{"formula": "layered hexagonal phase of GaN with a boron cation fraction of 16.7%, constrained to stay flat", "case": "stress-free, Ga40B8N48 SQS supercell, one configuration", "xc": "PBEsol", "remark": "not checked against measurements", "lattice parameter a [Å]": 3.127, "cell length c [Å]": 5.163}